[HSE] Al₃LaPt₄ (R3̄m): bulk modulus = 140 GPa
[HSE] LaIrIn3 (I4mm): bulk modulus = 78 GPa
[GGA-PBEsol] In₂N₅Sc₂Y (R3̄m): bulk modulus = 189 GPa
[r²SCAN] P₄Pb₃ (P4̄3m): bulk modulus = 35 GPa
[GGA-PBEsol] AuHfTi (P4/nmm): bulk modulus = 131 GPa
[AM05] half-Heusler AlGeLi: bulk modulus = 60 GPa
[PET-OMAD-S (machine-learned potential)] Mg₄STe₃ (R3m): bulk modulus = 38 GPa
[GGA-PBEsol] Co₂Si₂Ti (I4/mmm): bulk modulus = 196 GPa
[MACE-MPA-0 (machine-learned potential)] Au₅Sn₂ (P4/mmm): bulk modulus = 81 GPa
[Stillinger-Weber (force field)] Cd₃HgSTe₄Zn (Cm): bulk modulus = 49 GPa
[PET-MAD-S 1.6 (machine-learned potential)] AgIn₂Pt (P4/mmm) (remark: doubtful: it relaxed to a cell whose proportions differ from the given one's by over 8%): bulk modulus = 97 GPa
[GGA-PBEsol] AlAsGaSb (Pmm2): bulk modulus = 60 GPa
[rVV10] InSSiTe₂ (C2): bulk modulus = 29 GPa
[SevenNet-0 (machine-learned potential)] CdHg₄MgTe₆ (P3m1): bulk modulus = 34 GPa
[PET-OMat-S (machine-learned potential)] Mg6AlGa (P4/mmm): bulk modulus = 34 GPa
[MACE-MPA-0 (machine-learned potential)] bismuth antimonate (BiSbO₄) (Cm): bulk modulus = 91 GPa